orthorhombic MnAl6; r2SCAN+SOC; magnetocrystalline anisotropy K 0.0075 MJ/m³; magneto-crystalline anisotropy energy E_MCA 0.0050 meV per magnetic atom
Fe4Pt5Al (P4/mmm); r2SCAN+SOC; magnetocrystalline anisotropy K 3.21 MJ/m³; magneto-crystalline anisotropy energy E_MCA 0.70 meV per magnetic atom; magnetic anisotropy field HK 6.7 T; hardness parameter κ 1.67; theoretical maximum energy product 287 kJ/m³
FeRhCu (I4mm); r2SCAN+SOC; magnetocrystalline anisotropy K 0.20 MJ/m³; magneto-crystalline anisotropy energy E_MCA 0.047 meV per magnetic atom; magnetic anisotropy field HK 0.40 T; hardness parameter κ 0.41; theoretical maximum energy product 263 kJ/m³
HfCo8Zn3 (P3m1); r2SCAN+SOC; magnetocrystalline anisotropy K 0.93 MJ/m³; magneto-crystalline anisotropy energy E_MCA 0.11 meV per magnetic atom; magnetic anisotropy field HK 2.4 T; hardness parameter κ 1.12; theoretical maximum energy product 186 kJ/m³